{"formula": "Si(100)-(2×1), with one H on each dimer atom", "case": "band of the Si-H stretch of SiH bonded to three Si (one mode per cell) at the reacting site after the step Si-H* + MoO2Cl2 → Si-MoO2Cl* + HCl, 1.2 nm² cell", "xc": "r²SCAN+rVV10", "remark": "the product may have lower forms", "avg. bond length (stretching bonds) [Å]": 1.488, "Cartesian spring constant between the bonded atoms along the internuclear axis [eV/Å²]": 16.5}
{"formula": "hydroxylated α-cristobalite SiO2(101) (single silanols, 4.9 OH/nm²)", "case": "band of the O-H stretch of weakly hydrogen-bonded OH bonded to Si (the lower in wavenumber of 2 such; one mode per cell) at the reacting site before the step O-HfCl3* + N2H4 → O-HfCl2(NHNH2)* + HCl (earlier: HfCl4 binds at O-H and loses Cl as HCl), 1.6 nm² surface cell", "xc": "r²SCAN+rVV10", "avg. bond length (stretching bonds) [Å]": 0.969, "Cartesian spring constant between the bonded atoms along the internuclear axis [eV/Å²]": 45.3, "H···Cl hydrogen bond distance [Å]": 2.26}